[r²SCAN] GaAl₂PSb₂ (space group Cm), (010)-oriented surface, 4.2 Å film: E_vac − E_CBM = 3.6 eV